amorphous InGaZnO4 (cooled at 270 K/ps), O atom (neighbours Zn at 1.96 Å (which has 4 O), In at 2.03 Å (5 O), In at 2.13 Å (6 O)), defect-free, quenched sample 6, 1 eV broadening, energy scale calibrated to ZnO's measured peak by r2SCAN with a full core hole (remark: not checked against measurements; a learned potential made the glass) -> O K-edge absorption cross section at the 1st of 3 peaks 0.67 Mb, σ_abs at O K-edge peak 2 of 3 0.75 Mb, O K-edge XANES intensity at the top of peak 3 of 3 (as a cross section) 0.92 Mb